Formula  Space group  Method  Result
CuInHfTe3  P21/m  r2SCAN+rVV10 shifted to the HSE06 gap  computed onset energy in excess of the band gap E_g 0.26 eV; direct absorption edge (α = 10 μm⁻¹) 0.93 eV; direct absorption coefficient at 589 nm 27 per μm; ideal PCE at 0.5 μm absorber thickness (direct transitions only) 9.5 %
Y₃RhSe₂  #71  r2SCAN  mean Bader effective charge Q_B of Y 1.73 e; mean Bader effective charge Q_B of Rh -2.22 e; mean Bader effective charge Q_B of Se -1.49 e
Cs₃Cd₂MnBr₉  #164  r2SCAN+U+rVV10  nearest-neighbour Mn–Br distance 2.68 Å; nearest-neighbour Cd–Br distance 2.75 Å; nearest-neighbour Cs–Br distance 3.85 Å
TiCu₆Zn₆  #71  r2SCAN  electronic DOS at the Fermi energy 0.39 per eV per atom
SrSiP2  C2/c  r2SCAN  non-SOC r2SCAN band gap 1.15 eV
CsCuTiSe₃  #11  r2SCAN+rVV10  selenium 4p occupation number per atom 4.8; VBM-referenced center of mass of the occupied Se 4p partial DOS -3.18 eV
Sc₆Ni₅Ge  #71  r2SCAN  scandium 3d occupation number per atom 1.9; mean energy of the filled scandium 3d states measured from the Fermi level -2.18 eV; nickel 3d occupation number per atom 8.9; mean energy of the filled nickel 3d states measured from the Fermi level -2.01 eV; germanium 4s occupation number per atom 1.4; mean energy of the filled germanium 4s states measured from the Fermi level -9.09 eV
K5OsO6  C2/m  r2SCAN shifted to the HSE06 gap  static refractive index n(0) 2.19; electronic dielectric constant 4.79; index of refraction at 589 nm 1.87; long-wavelength Δn 0.330; optical anisotropy Δn (589 nm) 0.770; direct absorption edge (α = 1 μm⁻¹) 1.49 eV
BiInS₂  #156  r2SCAN+rVV10  electron DOS effective mass 1.8 m0; effective DOS N_c (T = 300 K) 6e+19 per cm³; gap to the next-higher conduction band 1.23 eV; hole effective mass 0.78 m0; hole density-of-states effective mass 2.3 m0; N_V (300 K) 8.9e+19 per cm³
La₅Ni  #8  r2SCAN  nearest-neighbour La–Ni distance 2.88 Å; first-neighbor distance r(La–La) 3.61 Å
Cs₃Y₃NpSe₈  #166  r2SCAN+rVV10  magnitude of the Np spin magnetic moment with spin-orbit coupling 2.89 μB; net spin moment μ_S from a spin-orbit calculation 2.88 μB per formula unit
BaPt₂Sn  #59  r2SCAN  R(450 nm) 39 %; R(550 nm) 56 %; R(633 nm) 59 %; R(650 nm) 59 %